{"compound": "monoclinic zirconium dioxide", "system": "Co_Zr defect, charge -2, spin 3/2, about C1 symmetry, nucleus: Zr with 7 O at 1.97 to 2.34 Å, 3.85 Å from the atom with the most spin", "method": "DD-PBE0 on HSE06 geometries", "remark": "not checked against measurements", "⁹¹Zr nuclear quadrupole coupling constant (NQCC) [MHz]": -23.0}
{"compound": "HfZrO4", "space_group": "Pc", "system": "Ga on Hf's site next to Ga on Hf's site, polar orthorhombic phase, Hf and Zr in alternate (001) planes, charge -1, spin 1/2, about C1 symmetry, nucleus: Zr with 7 O at 2.03 to 2.29 Å, 2.19 Å from the atom with the most spin", "method": "HSE06", "remark": "this charge is never the stable one; the sign means little, as η is near 1", "⁹¹Zr nuclear quadrupole coupling constant (NQCC) [MHz]": 28.7, "asymmetry parameter η": 0.93}